Simulation summary

1. Zr₃Si₂ (space group P4/mbm), (111) surface plane: DFT-r2SCAN surface formation energy 2.1 J m-2
2. Ca8Ni (space group Fm-3m), (110) surface, no spin: DFT-r2SCAN surface formation energy 0.5 J m-2
3. BiTeO₄ (space group Cc): an optimally tuned hybrid (PBE-based, with a spin-orbit correction) calculated difference between the minimum direct gap and the fundamental gap with the optimally tuned hybrid functional 0.13 eV
4. WGe₂ (space group Pnma): DFT-r2SCAN mass per unit volume 11.58 g cm⁻³, energy above the lowest-energy combination of other phases 69 meV/atom, cohesive energy 5.17 eV/atom, density of states at the Fermi level 0.11 per eV per atom; vs measured: WGe2 (MoSi2 type, I4/mmm): density 12.1 g/cm³ (X-ray density, Ge-rich limit of homogeneity range, X-ray powder diffraction)